Simulation summary

At the transition-state theory on rev-vdW-DF2//r2SCAN+rVV10 level, the reaction O-[C4H12NSi]* + WF6 → O-WF5* + [C4H12NSi]F at a full inhibitor layer of bis(dimethylamino)dimethylsilane (bound by SiMe2(NMe2)2 + H* → SiC4H12N* + C2H7N; 2.1 per nm²) on OH-terminated amorphous SiO$_2$ (4.1 OH nm⁻²) (surface cell area 1.45 nm², p = 10 Pa) (remark: not checked against measurements; one patch of a glass that a learned potential made; the slab has a lower form; with estimated vibrations) shows a log10 of the surface reaction rate constant relative to the adsorbed state, k in s⁻¹, T = 400 °C of -1.7.